Computed values

InB2N3 (space group Amm2, no. 38) was studied in r2SCAN+rVV10 (remark: doubtful: the gap is so narrow that the bands may be crossed or inverted), where its calculated smallest direct gap equals 0.088 eV. CoNi2Cu3Sn2 (space group Pm, no. 6) (+1.5% [100] uniaxial strain) was studied in MACE-MPA-0 (machine-learned potential), where its volume equals 13.5 Å³/atom.